Formula & Space group & Method & Remark & Result \\
\hline
orthorhombic SnGa₃Ba₂ & Pmm2, no. 25 & DFT-r2SCAN & - & V/N 30 A^3/atom \\
tetragonal Pd₂RhSrB & P4/mmm, no. 123 & DFT-r2SCAN & metallic, and in good metals electrons carry most of the heat & bulk/shear modulus ratio 3.27; speed of sound (longitudinal) 4.66 km/s; shear-wave speed c_s 2.17 km/s; average acoustic velocity 2.45 km/s; θ_D 289 K; minimum lattice thermal conductivity κ_min 0.79 W/mK \\
hexagonal lanthanum fluoride selenide & P6₃/mmc, no. 194 & r2SCAN+rVV10 shifted to the HSE06 gap & - & threshold energy for direct absorption of 1 per micrometer 3.46 eV; theoretical offset of the absorption onset above the band gap 0.36 eV; threshold energy for direct absorption of 10 per micrometer 3.65 eV; direct optical absorption coefficient α at λ = 589 nm 0.00 per μm; ideal solar cell efficiency for a 0.5 μm thick absorber with direct absorption only 1.3 % \\
Cs2AgPmCl6 & Fm-3m & r2SCAN+rVV10 & - & m_e* 3.90 m₀ \\
monoclinic TcNiBi₂O₆ & P2₁/c, no. 14 & DFT-HSE06 & - & theoretical band-gap energy 2.2 eV \\
monoclinic Au₃LaSi₂ & C2/m, no. 12 & DFT-r2SCAN & - & density of states at the Fermi level with spin-orbit coupling 0.33 per eV per atom \\
hexagonal Al₇Ir₅Ca₆ & P6₃/mcm, no. 193 & DFT-r2SCAN & - & density of states at the Fermi level with spin-orbit coupling 0.57 per eV per atom; cohesive energy with SOC 4.58 eV/atom \\
triclinic NpPbAg₂Cl₈ & P1̄, no. 2 & r2SCAN+U & - & net magnetization 0.10 T \\
KGaAs2O7 & P-1 & DFT-HSE06 & - & theoretical band-gap energy 5.1 eV \\
SrIrIn3 & P21/m & DFT-r2SCAN & - & mean Sr Bader volume 21.0 Å3; mean Ir Bader volume 26.2 Å3; mean In Bader volume 25.8 Å3 \\
orthorhombic Ga₄RhLa & Pmma, no. 51 & DFT-r2SCAN & - & intraband plasma frequency 2.55 eV; rms electron group velocity at E_F 4.26 ×10⁵ m/s; resistivity–mean free path product (ρλ) 36.7 ×10⁻¹⁶ Ω m²; minimum unscreened plasma frequency 2.25 eV; Drude plasma energy (maximum over directions) 2.79 eV; resistivity scaling figure of merit ρλ for the best axis 28.4 ×10⁻¹⁶ Ω m² \\
tetragonal La₂SbTe & P4/mmm, no. 123 & r2SCAN+rVV10 & - & single-crystal elastic constant C11 101 GPa; single-crystal elastic constant C12 63.9 GPa; single-crystal elastic constant C13 14.2 GPa; single-crystal elastic constant C33 153 GPa; single-crystal elastic constant C44 18.4 GPa; single-crystal elastic constant C66 68.0 GPa \\